DFT results

LDA run on C10H8As3O6Nb in C2 finished: computed VBM–CBM gap = 1.59 eV
HSE03 run on tetragonal LaZnAl2Sn in I4mm, #107 finished: computed VBM–CBM gap = 0.00 eV
PBEsol+U run on tetragonal EuCu2Ga2 in P4/nmm, #129 finished: computed VBM–CBM gap = 0.00 eV
LAK run on rhombohedral ordered K0.5Na0.5SrCl3 in R3, #146, +2.25% uniaxial strain along [11-20], other dimensions held finished: computed VBM–CBM gap = 5.73 eV
HSE12 run on tetragonal Sc2RePt3Si4 in P-4m2, #115, on the lattice of Y2RePt3Si4 finished: computed VBM–CBM gap = 0.00 eV
HSE run on orthorhombic Ba3ZrTi2O9 in Amm2, #38, +1% biaxial strain in the (001) plane, other dimensions held finished: computed VBM–CBM gap = 3.55 eV
r²SCAN run on cubic CrRu in Pm-3m, #221 finished: computed VBM–CBM gap = 0.00 eV
HSE run on monoclinic Cs2BaCd2S4 in C2/m, #12 finished: computed VBM–CBM gap = 2.86 eV